Simulation summary

According to LAK on r2SCAN geometries, an O atom (bonded to 3 In and 1 Zn; 3.43 Å from the defect) at an O vacancy (charge 0; the missing O was bonded to 1 In and 3 Zn; nearest metals In at 1.5 Å, Zn at 2.0 Å, Zn at 2.1 Å, Zn at 2.2 Å and Ga at 3.9 Å) in amorphous InGaZnO4 (remark: such values missed their lab check; a learned potential made the glass; the sign means little, as η is near 1) has a ¹⁷O quadrupolar coupling constant C_Q of 2.21 MHz.